DFT results

1. Ta4CN3 in P-6m2, (11-20) surface, 5.9 Å film: vdW-DF2 work function 4.74 eV
2. Ni3CoPt2 intermetallic in Pm: EAM (force field) transverse speed of sound in a polycrystal 1.982 km/s, elastic Debye temperature 291.2 K